First-principles data

According to transition-state theory on ωB97M-V//r2SCAN+rVV10, the reaction [C2H3O2]* + Hf(NEtMe)4 → NEtMe* + [C2H3O2]Hf(NEtMe)3 (Hf(NEtMe)4 = tetrakis(ethylmethylamido)hafnium) at a full inhibitor layer of acetic acid (bound by AcOH + OH* → C2H3O2* + H2O; 3.4 per nm²) on non-crystalline SiO2 with 4.1 surface OH groups per square nanometer (at a gas pressure of 10 Pa, in a 1.45 nm² simulation cell) (remark: not checked against measurements; an unconfirmed saddle; one patch of a glass that a learned potential made; the slab has a lower form; with estimated vibrations) has a log10 of the net turnover frequency in s⁻¹ at 150 °C, neglecting competing reactions of -3.4, a log10 of the net turnover frequency in s⁻¹ at 250 °C, neglecting competing reactions of -4.3 and a log10 of the net turnover frequency in s⁻¹ at 350 °C, neglecting competing reactions of -4.8.